Task: estimate the DFT (PBEsol) result for a (11-20) film of CdZnS2 (about 8 Å thick (on the ordered crystal's own axes), with Se for the outermost S).
Answer: avg. NN distance rNN 2.347 Å, thickness d from the bottommost to the topmost atom 6.930 Å and substituent–host NN distance in the slab 2.370 Å

Task: estimate the DFT (PBEsol) result for the (11-20) surface of Zn4S3Se (space group P3m1) (7.7 Å film).
Answer: avg. NN distance rNN 2.281 Å, geometric slab thickness excluding atomic radii 6.506 Å and min. internuclear distance 2.236 Å

Q: What does DFT (PBE) give for the (010) surface of orthorhombic PtSi (7.3 Å film)?
A: The avg. NN distance rNN is 2.396 Å, the geometric slab thickness excluding atomic radii is 5.414 Å and the min. internuclear distance is 2.369 Å.

Q: What does DFT (PBEsol) give for a (110) film of NbC (about 13 Å thick, with Ti for the outermost Nb)?
A: The avg. NN distance rNN is 2.142 Å, the thickness d from the bottommost to the topmost atom is 10.83 Å and the substituent–host NN distance in the slab is 2.038 Å.